Ni3P2 (space group P-4m2) was studied in PET-OMat-S (machine-learned potential), where its bulk modulus equals 171 GPa. CaLaY2Te4 (space group Imma) (Imma ordering, 46% unlike pairs) was studied in r²SCAN, where its formation energy equals -1.70 eV per atom.